At the LDA on r2SCAN+rVV10 geometries level, a slab model of the monoclinic Hf<sub>0.5</sub>Zr<sub>0.5</sub>O<sub>2</sub> (-111) surface (P21/c, free-standing, 5 cation layers) (hafnium and zirconium occupying alternate planes, 1 NH<sub>3</sub> added to each face of the 44 Å² cell) (remark: not checked against measurements; sensitive to the arrangement of H) shows an abs(E<sub>vac</sub>(top face) − E<sub>vac</sub>(bottom face)) of 0.00 eV.